RuCo₈Ge₈Te₇ in P1 / HSE / computed direct gap Eg^dir 0.60 eV
NiBi₂O₆ in P321 / HSE / computed direct gap Eg^dir 0.58 eV
Pd7SnP2 in I4/mmm, interstitial H / r²SCAN (remark: in a cell of 20 atoms) / E_bind (single H interstitial) -0.64 eV / relaxation volume of one H interstitial 5.1 Å^3
La₄Sb₃S(011̄5) surface in R3̄m / r²SCAN / workfunction 3.29 eV
InCd₂CuS₄ in I4̄2m / r²SCAN / mass density 4.76 g/cc / ΔE vs. competing phases 11 meV per atom / cohesive energy per atom 3.24 eV per atom
β-VAgO₃ in Cm / r²SCAN / mass density 5.51 g/cc / ΔE vs. competing phases -11 meV per atom / cohesive energy per atom 5.05 eV per atom [experiment: VAgO3 (orthorhombic): density = 5200 kg/m³]
Mn₂ScB₂ in I4/mmm / r²SCAN / atomic volume 11.0 Å3/atom
ordered Sb₂Te₁.₅Se₁.₅ in R3m / HSE / computed Eg 0.21 eV [experiment: Sb2Te1.5Se1.5 (alloy): optical gap = 0.09 eV (optical properties)]
La2Pd3Cd in Pmc21, (102) surface / r²SCAN / γ_surf 0.88 J m⁻²
Ni₃Mo in Pmmn / r²SCAN+rVV10 / total magnetic moment per atom 0.00 μB/atom
K2CdO2 in Pbcn, neutral Cd vacancy, Cd-rich / r²SCAN / defect formation enthalpy ΔHf 4.17 eV
Ga₁₆Ir₇Ti₆ in Fm3̄m / r²SCAN / formation enthalpy -0.55 eV per atom
TlIn5S6 in P21/m / r²SCAN / K0 37 GPa
α-Zn₂SiO₄, substitutional boron impurity at the silicon site / the study of a defect (r²SCAN, against HSE06's band edges, with one trapped carrier's self-interaction removed) / defect formation energy at mid-gap under the most favorable growth conditions 1.36 eV
LiB₆C in Amm2 / r²SCAN+rVV10 / shear modulus G 194 GPa / Young modulus 442 GPa
Y3GaTe2 in I4/mmm / r²SCAN / computed Eg 0.00 eV